Computed values

When trigonal C3 N3 V2 W4 (space group #156) (fixed Nb2W4C3N3 cell) is calculated with r2SCAN, the mean NN distance is 2.186 Å and the ⟨d⟩ from the V site to its 6 NNs is 2.212 Å.
We ran PET-OMat-S (machine-learned potential) on FeCoPtNi (space group Pmmm) (+0.5% biaxial strain in the (001) plane) and found that its mean atomic volume is 12.5 Å3/atom.